Simulation summary

Crystal	Functional	Formation energy per atom [eV/atom]
corundum-type Ta2Mg4O9	DFT-PBE	-2.82